DFT results

amorphous (Ta2O5)0.509(Ga2O3)0.277(HfO2)0.214 was studied in r²SCAN+rVV10 (remark: a learned potential made the glass), where its minimum thermal conductivity at 300 K (Cahill-Pohl model) equals 0.81 W/m-K, its κ_min (Cahill-Pohl, high-T limit) equals 0.88 W/m-K, its longitudinal wave velocity equals 4.18 km/s and its transverse speed of sound equals 2.33 km/s.

amorphous C65B18N17 at 2.546 g/cm³ was studied in r²SCAN+rVV10 (remark: a learned potential made the glass), where its minimum thermal conductivity at 300 K (Cahill-Pohl model) equals 1.9 W/m-K, its κ_min (Cahill-Pohl, high-T limit) equals 3.8 W/m-K, its longitudinal wave velocity equals 12.4 km/s and its transverse speed of sound equals 7.32 km/s.

Within r²SCAN+rVV10, amorphous Si0.95Zr0.05O0.633N0.911 (remark: a learned potential made the glass) is found to have a minimum thermal conductivity at 300 K (Cahill-Pohl model) of 1.4 W/m-K, a κ_min (Cahill-Pohl, high-T limit) of 1.9 W/m-K, a longitudinal wave velocity of 8.38 km/s and a transverse speed of sound of 4.77 km/s.

Within r²SCAN+rVV10, amorphous Ge37As23Se40 (remark: a learned potential made the glass; its conductivities tend to be high) is found to have a minimum thermal conductivity at 300 K (Cahill-Pohl model) of 0.37 W/m-K, a κ_min (Cahill-Pohl, high-T limit) of 0.38 W/m-K, a longitudinal wave velocity of 2.85 km/s and a transverse speed of sound of 1.60 km/s.

amorphous (SiO2)0.765(Y2O3)0.235 was studied in r²SCAN+rVV10 (remark: a learned potential made the glass), where its minimum thermal conductivity at 300 K (Cahill-Pohl model) equals 1.0 W/m-K, its κ_min (Cahill-Pohl, high-T limit) equals 1.1 W/m-K, its longitudinal wave velocity equals 5.49 km/s and its transverse speed of sound equals 3.02 km/s.

amorphous (Al2O3)0.85(La2O3)0.15 was studied in r²SCAN+rVV10 (remark: a learned potential made the glass), where its minimum thermal conductivity at 300 K (Cahill-Pohl model) equals 1.2 W/m-K, its κ_min (Cahill-Pohl, high-T limit) equals 1.5 W/m-K, its longitudinal wave velocity equals 6.76 km/s and its transverse speed of sound equals 3.59 km/s.

Within r²SCAN+rVV10, amorphous Ga65In27Zn8 oxide (remark: a learned potential made the glass) is found to have a minimum thermal conductivity at 300 K (Cahill-Pohl model) of 0.99 W/m-K, a κ_min (Cahill-Pohl, high-T limit) of 1.1 W/m-K, a longitudinal wave velocity of 5.25 km/s and a transverse speed of sound of 2.69 km/s.

Within r²SCAN+rVV10, amorphous (Al2O3)0.515(MgO)0.485 (remark: a learned potential made the glass) is found to have a minimum thermal conductivity at 300 K (Cahill-Pohl model) of 1.4 W/m-K, a κ_min (Cahill-Pohl, high-T limit) of 1.9 W/m-K, a longitudinal wave velocity of 7.83 km/s and a transverse speed of sound of 4.33 km/s.

amorphous (La2O3)0.52(Al2O3)0.48 was studied in r²SCAN+rVV10 (remark: a learned potential made the glass), where its minimum thermal conductivity at 300 K (Cahill-Pohl model) equals 0.88 W/m-K, its κ_min (Cahill-Pohl, high-T limit) equals 0.98 W/m-K, its longitudinal wave velocity equals 5.10 km/s and its transverse speed of sound equals 2.65 km/s.

amorphous Si95Ba5 oxide was studied in r²SCAN+rVV10 (remark: a learned potential made the glass), where its minimum thermal conductivity at 300 K (Cahill-Pohl model) equals 1.0 W/m-K, its κ_min (Cahill-Pohl, high-T limit) equals 1.2 W/m-K, its longitudinal wave velocity equals 5.64 km/s and its transverse speed of sound equals 3.40 km/s.

amorphous Hf70La30 oxynitride with 31% N was studied in r²SCAN+rVV10 (remark: a learned potential made the glass), where its minimum thermal conductivity at 300 K (Cahill-Pohl model) equals 0.79 W/m-K, its κ_min (Cahill-Pohl, high-T limit) equals 0.86 W/m-K, its longitudinal wave velocity equals 4.49 km/s and its transverse speed of sound equals 2.33 km/s.

Within r²SCAN+rVV10, amorphous (HfO2)0.408(Al2O3)0.197(SiO2)0.276(Y2O3)0.118 (remark: a learned potential made the glass) is found to have a minimum thermal conductivity at 300 K (Cahill-Pohl model) of 0.99 W/m-K, a κ_min (Cahill-Pohl, high-T limit) of 1.1 W/m-K, a longitudinal wave velocity of 5.26 km/s and a transverse speed of sound of 2.78 km/s.

Within r²SCAN+rVV10, amorphous Hf59Ti41 oxide (remark: a learned potential made the glass) is found to have a minimum thermal conductivity at 300 K (Cahill-Pohl model) of 1.0 W/m-K, a κ_min (Cahill-Pohl, high-T limit) of 1.1 W/m-K, a longitudinal wave velocity of 5.23 km/s and a transverse speed of sound of 2.70 km/s.

Within r²SCAN+rVV10, amorphous Ge43Te57 (at.%) (remark: a learned potential made the glass; its conductivities tend to be high) is found to have a minimum thermal conductivity at 300 K (Cahill-Pohl model) of 0.29 W/m-K, a κ_min (Cahill-Pohl, high-T limit) of 0.29 W/m-K, a longitudinal wave velocity of 2.49 km/s and a transverse speed of sound of 1.38 km/s.

amorphous Si51Al27Ca22 oxide was studied in r²SCAN+rVV10 (remark: a learned potential made the glass), where its minimum thermal conductivity at 300 K (Cahill-Pohl model) equals 1.1 W/m-K, its κ_min (Cahill-Pohl, high-T limit) equals 1.3 W/m-K, its longitudinal wave velocity equals 6.24 km/s and its transverse speed of sound equals 3.47 km/s.

amorphous Si38H35C27 (2.136 g/cm3) was studied in r²SCAN+rVV10 (remark: a learned potential made the glass; the alloy has partly unmixed), where its minimum thermal conductivity at 300 K (Cahill-Pohl model) equals 1.4 W/m-K, its κ_min (Cahill-Pohl, high-T limit) equals 1.9 W/m-K, its longitudinal wave velocity equals 7.63 km/s and its transverse speed of sound equals 4.61 km/s.

Within r²SCAN+rVV10, amorphous Ge13Sb8Te79 (at.%) (remark: a learned potential made the glass; its conductivities tend to be high) is found to have a minimum thermal conductivity at 300 K (Cahill-Pohl model) of 0.23 W/m-K, a κ_min (Cahill-Pohl, high-T limit) of 0.23 W/m-K, a longitudinal wave velocity of 2.17 km/s and a transverse speed of sound of 1.14 km/s.

amorphous Si13Se87 was studied in r²SCAN+rVV10 (remark: a learned potential made the glass; its conductivities tend to be high), where its minimum thermal conductivity at 300 K (Cahill-Pohl model) equals 0.23 W/m-K, its κ_min (Cahill-Pohl, high-T limit) equals 0.24 W/m-K, its longitudinal wave velocity equals 2.03 km/s and its transverse speed of sound equals 1.08 km/s.

amorphous Si21Ge15Te56Se8 was studied in r²SCAN+rVV10 (remark: a learned potential made the glass; its conductivities tend to be high), where its minimum thermal conductivity at 300 K (Cahill-Pohl model) equals 0.26 W/m-K, its κ_min (Cahill-Pohl, high-T limit) equals 0.26 W/m-K, its longitudinal wave velocity equals 2.33 km/s and its transverse speed of sound equals 1.29 km/s.

amorphous (HfO2)0.758(Al2O3)0.099(TiO2)0.143 was studied in r²SCAN+rVV10 (remark: a learned potential made the glass), where its minimum thermal conductivity at 300 K (Cahill-Pohl model) equals 0.99 W/m-K, its κ_min (Cahill-Pohl, high-T limit) equals 1.1 W/m-K, its longitudinal wave velocity equals 5.10 km/s and its transverse speed of sound equals 2.68 km/s.

Within r²SCAN+rVV10, amorphous (SnO2)0.65(ZnO)0.35 (remark: a learned potential made the glass) is found to have a minimum thermal conductivity at 300 K (Cahill-Pohl model) of 0.97 W/m-K, a κ_min (Cahill-Pohl, high-T limit) of 1.1 W/m-K, a longitudinal wave velocity of 5.28 km/s and a transverse speed of sound of 2.64 km/s.

amorphous Hf0.5Mg0.26Al0.24O0.648N0.648 was studied in r²SCAN+rVV10 (remark: a learned potential made the glass), where its minimum thermal conductivity at 300 K (Cahill-Pohl model) equals 1.0 W/m-K, its κ_min (Cahill-Pohl, high-T limit) equals 1.2 W/m-K, its longitudinal wave velocity equals 5.44 km/s and its transverse speed of sound equals 2.92 km/s.

Within r²SCAN+rVV10, amorphous Ge31Sb37Te27Se5 (at.%) (remark: a learned potential made the glass; its conductivities tend to be high) is found to have a minimum thermal conductivity at 300 K (Cahill-Pohl model) of 0.31 W/m-K, a κ_min (Cahill-Pohl, high-T limit) of 0.32 W/m-K, a longitudinal wave velocity of 2.65 km/s and a transverse speed of sound of 1.47 km/s.

amorphous (SiO2)0.7(CaO)0.3 was studied in r²SCAN+rVV10 (remark: a learned potential made the glass), where its minimum thermal conductivity at 300 K (Cahill-Pohl model) equals 0.99 W/m-K, its κ_min (Cahill-Pohl, high-T limit) equals 1.1 W/m-K, its longitudinal wave velocity equals 5.44 km/s and its transverse speed of sound equals 3.18 km/s.